Simulation summary

formula	system	theory	electron affinity [eV]
plattnerite (lead dioxide)	(001) surface, 3.4 Å thick layer	PBEsol	6.71